Simulation summary

ZrY2O5 in P2_1/c by DFT-r2SCAN -> density 5.40 g/cm3, energy above the convex hull of competing phases 53 meV atom⁻¹, cohesive energy per atom 7.31 eV atom⁻¹
Si2SeS in Pmc21 by r2SCAN+D4 -> density 3.36 g/cm3, energy above the convex hull of competing phases 427 meV atom⁻¹
Sc4CNS2 in P2/m by r2SCAN+rVV10 -> density 3.83 g/cm3, energy above the convex hull of competing phases 22 meV atom⁻¹, cohesive energy per atom 6.34 eV atom⁻¹, DOS at the Fermi level 0.24 per eV per atom
Heusler InCu2Lu in Fm-3m, spin-paired calculation by DFT-r2SCAN -> density 10.12 g/cm3, cohesive energy per atom 3.98 eV atom⁻¹, DOS at the Fermi level 0.326 per eV per atom